Calculated properties

DFT (r2SCAN) predicts that Cu2MgS2Se2Si in #5 (at a temperature of 300 K) has a median free path ℓ of the phonons that carry heat of 130 nm, a median phonon group velocity (heat-carrying modes) of 2.6 km/s and a median relaxation time of heat-carrying phonons of 46 ps.
r2SCAN and r2SCAN+rVV10 predicts that C10H10O6 in #2 has a static dielectric constant of 3.
r2SCAN with spin–orbit coupling gives hole transport in Br2H12Sr7 in #174 a thermoelectric power (TEP) at 300 K with doping of 1e+18 per cubic centimetre of 680 μV K⁻¹, a thermoelectric power (TEP) at 300 K with doping of 1e+19 per cubic centimetre of 482 μV K⁻¹, a thermoelectric power (TEP) at 300 K with doping of 1e+20 per cubic centimetre of 288 μV K⁻¹ and a thermoelectric power (TEP) at 300 K with doping of 1e+21 per cubic centimetre of 110 μV K⁻¹.
HSE06 with spin–orbit coupling predicts that Li5NaSn4 in #160 has an electrical conductivity per relaxation time σ/τ of the undoped material at 300 K of 170 ×10¹⁸ per Ω m s, an electrical conductivity per relaxation time σ/τ of the undoped material at 600 K of 170 ×10¹⁸ per Ω m s and an electrical conductivity per relaxation time σ/τ of the undoped material at 900 K of 170 ×10¹⁸ per Ω m s.
DFT (r2SCAN) gives CuMg3PdY3Zn in #174 an unscreened plasma frequency of 3.7 eV, an rms electron speed at E_F of 0.39 ×10⁶ m/s, a density of states at the Fermi level for both spins of 0.76 per eV per atom, an electron–phonon coupling constant λ of 0.44, a transport EPC parameter of 0.48 and an energy below which phonons contribute 50% of the transport coupling constant λ_tr of 13 meV.
HSE06 with spin–orbit coupling gives hole transport in AlGeTe in #166 a thermoelectric power (TEP) at 600 K with doping of 1e+18 per cubic centimetre of 479 μV K⁻¹, a thermoelectric power (TEP) at 600 K with doping of 1e+19 per cubic centimetre of 285 μV K⁻¹ and a thermoelectric power (TEP) at 600 K with doping of 1e+20 per cubic centimetre of 119 μV K⁻¹.
hybrid DFT (HSE06) gives the Te 3d5/2 core level of Cd4Te3Se in P-43m an electron binding energy with the valence band edge E_v taken as zero of 568.76 eV.
HSE06 with spin–orbit coupling predicts that holes in BaCa(CO3)2 in P21/m has a thermoelectric power (TEP) at 300 K with doping of 1e+18 per cubic centimetre of 645 μV K⁻¹, a thermoelectric power (TEP) at 300 K with doping of 1e+19 per cubic centimetre of 447 μV K⁻¹, a thermoelectric power (TEP) at 300 K with doping of 1e+20 per cubic centimetre of 252 μV K⁻¹ and a thermoelectric power (TEP) at 300 K with doping of 1e+21 per cubic centimetre of 79 μV K⁻¹.
r2SCAN with spin–orbit coupling predicts that MgN2Zn2 in #164 (remark: The undoped crystal's own electrons and holes change the coefficient by 10 μV/K or more up to 10¹⁸ per cm³ at 600 K and up to 10¹⁹ at 900 K, and the second set's often at heavier doping and lower temperature too. Those values, of which some even have their sign reversed, hang on the gap, and on giving electrons and holes the same relaxation time. r2SCAN usually makes a gap too narrow. HSE06 gives these bands a gap of 1.45 eV) has a σ_aa/τ at zero doping and T = 600 K of 0.0073 ×10¹⁸ per Ω m s, a σ_aa/τ at zero doping and T = 900 K of 0.12 ×10¹⁸ per Ω m s, an intrinsic σ/τ along c at 600 K of 0.0074 ×10¹⁸ per Ω m s and an intrinsic σ/τ along c at 900 K of 0.12 ×10¹⁸ per Ω m s.
r2SCAN+rVV10 gives Ge2SbSe3 in #11 (at a temperature of 300 K) (remark: metallic, and in good metals electrons carry most of the heat; the lattice part leaves out scattering by electrons, so may be too high) a phonon thermal conductivity of 1.7 W m⁻¹ K⁻¹, a κ_lat without phonon-isotope scattering of 1.8 W m⁻¹ K⁻¹, a lattice thermal conductivity of a polycrystal with 100 nm grains of 1.4 W m⁻¹ K⁻¹, a phonon thermal diffusivity D_ph of 1.1 mm²/s, a C_V per unit volume of 1.54 MJ/(m³ K) and a mode-heat-capacity-weighted average anharmonic linewidth as a percentage of frequency of 2.7.
DFT (r2SCAN) predicts that BrCu6O8Y in #225 has an Y RMS displacement per axis at 0 K of 0.034 Å, a Cu RMS displacement per axis at 0 K of 0.039 Å, a Br RMS displacement per axis at 0 K of 0.056 Å and an O RMS displacement per axis at 0 K of 0.052 Å.
DFT (r2SCAN) gives LiS3SbSr in #14 (at a temperature of 300 K) an a-axis lattice thermal conductivity of a single 100 nm grain of 1.3 W m⁻¹ K⁻¹, a grain-interior phonon thermal conductivity parallel to b at 100 nm grain size of 1.0 W m⁻¹ K⁻¹ and a c-axis lattice thermal conductivity of a single 100 nm grain of 0.97 W m⁻¹ K⁻¹.
r2SCAN with spin–orbit coupling predicts that holes in ZrSnO4 in I-4m2 has a thermoelectric power (TEP) at 300 K with doping of 1e+18 per cubic centimetre of 711 μV K⁻¹, a thermoelectric power (TEP) at 300 K with doping of 1e+19 per cubic centimetre of 513 μV K⁻¹, a thermoelectric power (TEP) at 300 K with doping of 1e+20 per cubic centimetre of 321 μV K⁻¹ and a thermoelectric power (TEP) at 300 K with doping of 1e+21 per cubic centimetre of 166 μV K⁻¹.
DFT (r2SCAN) predicts that 21R-CSi has a n_o of 2.558 and a n (E ∥ c) of 2.592. Experiment gives CSi (hexagonal moissanite, P63mc) a refractive index of 2.691 (single crystal, at 589 nm, along c). Experiment gives CSi (moissanite, hexagonal, P63mc) a refractive index of 2.65 (single crystal, at 589 nm, in the basal plane).
DFT (r2SCAN) gives HfO4Ti in #18 an average phonon frequency of the Hf atoms of 156 1/cm, an average phonon frequency of the Ti atoms of 290 1/cm and an average phonon frequency of the O atoms of 444 1/cm.
DFT (r2SCAN) predicts that Mg3S2Se in #71 (at a temperature of 300 K) has a phonon thermal conductivity of 6.2 W m⁻¹ K⁻¹, a κ_lat without phonon-isotope scattering of 6.3 W m⁻¹ K⁻¹, a lattice thermal conductivity of a polycrystal with 100 nm grains of 3.7 W m⁻¹ K⁻¹, a phonon thermal diffusivity D_ph of 3.0 mm²/s, a C_V per unit volume of 2.05 MJ/(m³ K) and a mode-heat-capacity-weighted average anharmonic linewidth as a percentage of frequency of 2.2.